DFT results

InBSb2 (P-4m2) (biaxially strained by +1% in the (001) plane) was studied in DFT-PBEsol, where its theoretical energy band gap equals 0.0 eV.

Within PBE+D3(BJ)+U, PbZnTe2 (P-6m2) is found to have a theoretical minimum direct energy gap of 0.561 eV.